Computed values

According to r2SCAN+rVV10, KTbS2(0001) covered by Ti2AlN(0001) (remark: this method failed a lab check: work of separation) has a work of separation of 0.32 J/m².

According to r2SCAN+rVV10, CuBr(100) covered by SrS2(112) has a work of separation of 0.71 J/m², a shortest distance across of 2.18 Å and an interface dipole of -1.41 eV.

According to r2SCAN+rVV10, Fd-3m MgAl2O4(111) on I41/amd SrCu2O2(100) has a work of separation of 2.80 J/m², a shortest distance across of 1.72 Å and an interface dipole of -1.00 eV.

At the r2SCAN+rVV10 level, NdTe(100) covered by NbSe2(0001) shows a work of separation of 1.59 J/m², a shortest distance across of 2.78 Å and a contact potential of 2.66 eV.